First-principles data

Formula; Symmetry; Functional; Result
ScSe2; #12; r2SCAN; "mean Bader basin volume (Sc) 10.9 Å³; mean Bader basin volume (Se) 31.3 Å³"
InK5O4; #59; r2SCAN; "energy above hull 13 meV/atom; cohesive energy 3.26 eV/atom; density 2.95 g/cm³"
KLaC2O6; #15; r2SCAN; "energy above hull 0.0 meV/atom; cohesive energy 6.02 eV/atom; density 3.44 g/cm³"
Ca3Pd9GeB2; P-3m1; r2SCAN; resistivity times mean free path along worst axis 25.4 ×10⁻¹⁶ Ω m²